DFT results

When one CO molecule in SiO$_{2}$ glass is calculated with r2SCAN+rVV10 (remark: not checked against measurements; a learned potential made the glass), the solution energy E$_{sol}$ at the lowest-energy site (gas-phase reference, negative = bound, median over 5 simulation cells) is -0.30 eV and the incorporation energy with zero-point correction at the most stable site (from the free gas, negative if exothermic, median over 5 cells) is -0.28 eV.